Calculated properties

With r2SCAN+rVV10, we obtain for a (001)-oriented Mg2HgCd2Se5 surface in #119 an IP of 6.1 eV. Calculations on beta-GaS in #194 with optB86b-vdW yield a formation energy per atom of -0.7 eV per atom. As measured, GaS (P63/mmc) has a formation enthalpy of -46.4 kcal/mol, or -1.01 eV/atom (298 K, combustion calorimetry). Calculations on monoclinic AlNbO4 in #12 with DFT-r2SCAN yield a Wulff shape elongation of 1.048, a Wulff shape flatness of 1.06, a surface area fraction of the dominant form on the equilibrium crystal shape of 29 %, a weighted surface energy γ̄ (Wulff shape) of 0.95 J m-2, a formation energy E_f of 5 nm NPs of -2.994 eV per atom and a Wulff shape sphericity Ψ of 0.87. With DFT-r2SCAN, we obtain for SrDyCuSe3 in Pnma a V/N of 24 Å³ per atom. Calculations on HfSi2O6 in #15 with r2SCAN+rVV10 yield a Wulff shape elongation of 1.19, a Wulff shape flatness of 1.03, a surface area fraction of the dominant form on the equilibrium crystal shape of 43 %, a weighted surface energy γ̄ (Wulff shape) of 1.22 J m-2, a formation energy E_f of 5 nm NPs of -3.163 eV per atom and a Wulff shape sphericity Ψ of 0.874. With r2SCAN+rVV10 (on a learned potential's structures, which DFT didn't relax again where its forces were small, with any size correction from that potential's own relaxations), we obtain for Tl3BiCl6 in P42/m a Cl vacancy migration barrier along the lowest-energy path of 0.195 eV. With DFT-r2SCAN, we obtain for Zr63Cu in #229 (remark: the magnetic order is undecided) a net magnetic moment μ of 0.0 Bohr magnetons per atom. Calculations on the (110) surface of SrRh4Zn8 in I4/mmm with DFT-r2SCAN yield a γ_surf of 1.4 J m-2. With r2SCAN+rVV10, we obtain for a (001)-oriented Pb24O23S surface in #38 a γ_surf of 0.2 J m-2. Calculations on interstitial Na in tetragonal CdP2 with a hydrogen-like model (on r2SCAN's band mass) (remark: a hydrogen-like estimate) yield a donor level below the CBM (DD-RSH-CAM) of 0.06 eV and a DD-RSH-CAM energy separation between the deepest defect level and the nearer of the VBM and CBM of 0.06 eV. With DFT-r2SCAN, we obtain for Tm3Y2Pt4 in P21/c an average vacancy-set energy of 1.44 eV. With the study of adsorption in BEEF-vdW (on RPBE's structures), we obtain for the (301) surface of CuAu6Zn2 in P42/mnm a BEEF-vdW ensemble standard deviation of the OH adsorption energy of 0.46 eV, a BEEF-vdW ensemble standard deviation of the OOH adsorption energy of 0.56 eV and a Bayesian error estimate σ for the difference in OH and OOH adsorption energies (BEEF-vdW) of 0.16 eV. With r2SCAN, an upper bound, we obtain for BiMg2O4 in #227 a potential well depth ΔE of the polar state of 0.0 meV atom⁻¹ and a polarization switching barrier of 0.0 meV atom⁻¹. With r2SCAN+U, we obtain for the (11-2) surface of CaNi(SO4)2 in C2/m an IP of 7.5 eV. Calculations on Ca3InP3 in Pnma with DFT-HSE06 yield a calculated E_g (direct) of 1.67 eV and a calculated E_g^SOC of 1.66 eV. With DFT-HSE06, we obtain for KVMoO6 in #62 a formation energy per atom of -2.2 eV per atom. With r2SCAN, against HSE06's band edges, we obtain for a substitutional Al impurity at the Si site in SiO2 in #8 an acceptor transition level relative to the valence band maximum of 3.09 eV, a deepest defect energy level (above the VBM or below the CBM, whichever is closer) of 3.09 eV, a defect-related photoluminescence (PL) peak energy of 2.80 eV and a classical carrier capture barrier ΔE_b of 1.29 eV. With DFT-r2SCAN, we obtain for Ca5Ga6O14 in Cmc21 a shear modulus of elasticity of 41 GPa and a Young modulus of 109 GPa. With r2SCAN+U, we obtain for VSbO5 in C2/c a calculated E_g (direct) of 2.40 eV and a calculated E_g^SOC of 2.40 eV. Calculations on the (201) surface of ScTi3N4 in Cmmm with DFT-r2SCAN (remark: on (201), next to N and Ti) yield a r2SCAN activation energy for dissociation of adsorbed H2 of 0.74 eV, an energy barrier for dissociating gaseous H2 on the surface (r²SCAN) of 0.611 eV, an E_ads(dissociated H2, adjacent fragments, r2SCAN) of 0.43 eV and a transition-state (TS) energy for H2 splitting at the r2SCAN level of 0.61 eV. With r2SCAN+rVV10, we obtain for ScZn2Ge in P4/mmm a formation energy per atom of -0.5 eV per atom. Calculations on Ba2TiSi2O8 in #100 with r2SCAN for the defects, against the other code's G0W0 band edges yield a p-type Fermi-level pinning energy relative to the G₀W₀ valence band maximum of 2.75 eV. With DFT-HSE06, we obtain for BaSrInNbO6 in F-43m a calculated band gap E_g of 5.2 eV. With r2SCAN+rVV10, we obtain for RbAlH2 in #63 a V/N of 21 Å³ per atom.